Calculated properties

anatase (titanium dioxide), Cu(Ti), charge -2, spin 1/2, about C2v symmetry, nucleus: Ti with 6 O at 1.85 to 2.01 Å, 3.72 Å from the atom with the most spin, mean of 2 alike by DFT-HSE06 → N↑ − N↓ in the atom's Voronoi cell 0.009 electrons, PAW-sphere p spin population of the atom 0.001 electrons, d-projected spin magnetization within the atom's PAW sphere 0.009 electrons
P substituting for one Ta atom at a depth of 3.3 Å in Si-terminated TaSi2(10-12), optimized geometry has P off its nominal site by r2SCAN+rVV10 on rescaled rev-vdW-DF2 geometries (remark: the same calculation in rev-vdW-DF2 missed its lab check on pure metals; metastable, as a structure with a displaced host atom lies lower) → reaction energy of P-for-Ta substitution by PH3 gas, with 3/2 H2(g) and solid Ta as by-products 3.55 eV
α-cristobalite SiO2(101) with 4.9 single silanols per nm², loss peak (mostly the O-H stretch of OH bonded to Si) in the infrared difference spectrum (after less before, reacting groups only, field normal to the surface, 20 cm-1 line width) of the step O-H* + Hf(MeCp)2Me(OMe) → O-Hf(MeCp)2(OMe)* + CH4, 1.6 nm² cell by r2SCAN+rVV10 (remark: not checked against measurements; the product may have lower forms) → integrated IR intensity of a single line as high as the loss peak, per cell 8.9 km/mol
a-Ta2O5 with a surface OH coverage of 4.7 per nm², reaction Ru(tmm)(CO)3 → Ru(tmm)(CO)2* + CO (Ru(tmm)(CO)3 = tricarbonyl(trimethylenemethane)ruthenium) at a full inhibitor layer of trimethoxy(propyl)silane (bound by Si(nPr)(OMe)3 + H* → SiC5H13O2* + CH4O; 1.6 per nm²), less one molecule per cell,, A = 1.27 nm² per cell by r2SCAN+rVV10 (remark: an unconfirmed saddle; one patch of a glass that a learned potential made; the slab has a lower form) → TS bond length of the reacting Ru–O pair 2.74 Å, TS bond length of the reacting Ru–C pair 2.73 Å
hydrogen-passivated germanium (110) surface outside the reaction site, reaction CH3* + H* → CH4(g) (recombinative desorption) at two bonded surface atoms (Ge-CH3 and Sn-H), A = 1.36 nm² per surface cell by RPBE//r2SCAN+rVV10 (remark: r2SCAN+rVV10 missed its lab check on barriers; a higher saddle may lie on the way; the surface rearranged as it relaxed) → barrier height 1.91 eV, backward barrier from the adsorbed products 2.01 eV
isolated sodium adatom on an unsupported 2H-MoTe2 monolayer by rev-vdW-DF2 (remark: not checked against measurements) → E_form (neutral, bcc Na reference) 0.08 eV
ordered Sc0.125Al0.875N (Cm), Cl(i), atomically ordered alloy by r2SCAN with HSE06 band edges (remark: a lower state may be missing; a charge may not be stable; the carriers may be the host's own) → most positive stable charge 4 e
amorphous Si3N4 with 4.3 NH2 and 4.3 NH per nm², reaction N-H* + BuCHCH2 → N-(BuCHCH2·H)* (BuCHCH2 = 1-hexene), 1.16 nm² cell, gas at 10 Pa by transition-state theory on optB88-vdW//r2SCAN+rVV10 (remark: r2SCAN+rVV10 missed its lab check on sticking probabilities; its edge-sharing tetrahedra may be unusually reactive; one patch of a glass that a learned potential made; the slab has a lower form) → Arrhenius E_a of the reaction from the adsorbed state at 250 °C 1.97 eV, base-10 logarithm of the unimolecular rate constant from the adsorbed state in s⁻¹ at 250 °C -8.5, log10(k_rev/s⁻¹) at 250 °C -8.5, log10 of the fraction of impinging molecules that react at 250 °C -18.6
a-InGaZnO4 (cooling rate 270 K/ps), O atom (bonded to 2 In and 2 Ga at 1.83 to 2.26 Å), defect-free quenched configuration #1 by r2SCAN with semicore states (remark: such values missed their lab check; a learned potential made the glass; the sign means little, as η is near 1) → oxygen-17 quadrupolar coupling C_Q 2.45 MHz
gas-phase conversion of CuI to Cu(CH3O) via protonolysis by CH3OH with release of HI by collision-limit rate theory on CCSD(T)//ωB97X-D3(BJ) (remark: the same calculation in ωB97M-V missed its lab check on rates; no saddle was found, and the real rate may be far lower) → base-10 logarithm of an upper limit to the limiting high-pressure rate constant k_∞ in cm³ molecule⁻¹ s⁻¹ at 100 °C -33.0, base-10 logarithm of an upper limit to the limiting high-pressure rate constant k_∞ in cm³ molecule⁻¹ s⁻¹ at 200 °C -28.0, base-10 logarithm of an upper limit to the limiting high-pressure rate constant k_∞ in cm³ molecule⁻¹ s⁻¹ at 300 °C -24.7, base-10 logarithm of an upper limit to the limiting high-pressure rate constant k_∞ in cm³ molecule⁻¹ s⁻¹ at 400 °C -22.4
surface reaction CHCHO_ads → C2H2_ads + O_ads on single-crystal Ni(111) by RPBE//rev-vdW-DF2 (remark: not checked against measurements) → ΔE_rxn (species adsorbed separately) -0.51 eV
NaCl-type GaN with Sc substituting 50% of the cations, fully relaxed, single Ga24Sc24N48 SQS by HSE06 on r2SCAN+rVV10 geometries (remark: the same calculation in r2SCAN+rVV10 missed its lab check) → energy relative to the wurtzite-type (B4) structure 156.5 meV per formula unit
isolated system of one neutral carbon atom and one neutral osmium atom, lowest electronic state identified by scalar-relativistic r2SCAN → ε_HOMO(R = 0.5 Å) -4.25 eV, ε_HOMO(R = 0.6 Å) -4.28 eV, ε_HOMO(R = 0.7 Å) -4.34 eV, ε_HOMO(R = 0.8 Å) -4.00 eV, ε_HOMO(R = 0.9 Å) -3.69 eV, ε_HOMO(R = 1 Å) -3.46 eV
formation of the Mo(NH2)⁺/F⁻ ion pair in electron collisions with free MoF(NH2) molecules by CCSD(T)//ωB97X-D3(BJ) (remark: not checked against measurements) → reaction threshold energy from thermochemistry at 0 K 9.00 eV
cobalt aluminide (Pm-3m), freestanding 1.87 nm thick membrane with (111) surface orientation, made, 23 atomic planes thick, aluminum outermost on each side by RPBE on rescaled PBEsol geometries (remark: not checked against measurements) → energy per atom relative to the bulk crystal at 0 K (excess atoms referenced to Al metal) 0.128 eV/atom, excess energy normalised by nominal surface area (T = 0 K, extra atoms referred to aluminum metal) 1.65 J m-2
CHC adsorbed on Ru(0001) precovered with 3.9 CO per nm², 1.02 nm² cell by rev-vdW-DF2 (remark: this method missed its lab check on clean surfaces) → formation energy with CH4(g) and H2(g) as reference states 1.90 eV, shift in adsorption energy vs. the clean surface (positive if weaker) 0.06 eV
loss of one Br atom from adsorbed AlH(CH3)2Br to the Al/Sc-terminated Al3Sc(111) surface, leaving AlH(CH3)2* and Br* by optB88-vdW//rev-vdW-DF2 (remark: this method puts whole depositions too far uphill) → ΔE_rxn (species adsorbed separately) -0.10 eV
gas-phase dissociative electron attachment e⁻ + Zr(OEt)4 → Zr(OEt)3 + OEt⁻ by ωB97M-V//ωB97X-D3(BJ) (remark: not checked against measurements) → reaction threshold energy from thermochemistry at 0 K 3.26 eV
gas-phase ion-pair formation e⁻ + Me-amd → CH3NCNCH3⁺ + CH3⁻ + e⁻, parent molecule: the neutral radical of the N,N'-dimethylacetamidinato ligand by CCSD(T)//ωB97X-D3(BJ) (remark: not checked against measurements) → reaction threshold energy from thermochemistry at 0 K 9.83 eV
clean (-111) surface of monoclinic HfO2, ordered monolayer of the carboxylic acid C12H24O3 (R-COOH → RCOO* + H*, R = 11-hydroxyundecyl, H* on a surface anion), Γ = 2.29 molecules nm⁻², 1/cell by r2SCAN+rVV10 on rev-vdW-DF2 geometries (remark: this kind of calculation missed its lab check; such changes were mostly too negative) → ΔWF upon coating (vacuum-level offset, band bending not included) -2.06 eV
amorphous Al2O3 layer between Mo(110) electrodes, IF2 by DFT-PBEsol (remark: one small model of the interface; the same calculation in HSE06 failed its lab check on electron barriers) → hole barrier height from the Fermi level to the oxide VBM 2.63 eV
gaseous HfCl3I, name: trichloroiodohafnium by binary-encounter-Bethe (BEB) theory on Hartree-Fock orbitals with an ωB97M-V threshold (remark: not checked against measurements; Hartree-Fock's electronic state may differ from DFT's) → σ_ion (total, electron impact, 100 eV) 16.4 Å², σ_ion (total, electron impact, 200 eV) 12.5 Å², σ_ion (total, electron impact, 500 eV) 7.15 Å², σ_ion (total, electron impact, 1000 eV) 4.28 Å²
slab model of the monoclinic Hf0.5Zr0.5O2 (-111) surface (P21/c, free-standing, 5 cation layers), cations ordered in alternating Hf and Zr planes, 1 HF per surface, in-plane cell area 44 Å² by r2SCAN+rVV10 (remark: not checked against measurements; sensitive to the arrangement of H) → effective coordination number (ECoN) of cation layer 1 from the higher-vacuum-level surface 6.2, effective coordination number (ECoN) of cation layer 2 from the higher-vacuum-level surface 6.8, effective coordination number (ECoN) of cation layer 3 from the higher-vacuum-level surface 6.7, effective coordination number (ECoN) of cation layer 4 from the higher-vacuum-level surface 6.8, effective coordination number (ECoN) of cation layer 5 from the higher-vacuum-level surface 6.2
F-doped amorphous Ga-Zn-O (one F_O, Ga:Zn = 5:1), on a threefold-coordinated O site with Ga (1.80, 1.83 Å) and Zn (2.03 Å) neighbors in the pristine host by HISS (remark: a learned potential made the glass; not checked against measurements; one site in one model) → V_O filling energy per ½F2 (charge 0 vacant, +1 occupied, ε_F at the CBM, negative if energy is released) -3.23 eV, V_O filling energy per ½F2 (charge +2 vacant, +1 occupied, ε_F at the CBM, negative if energy is released) -5.86 eV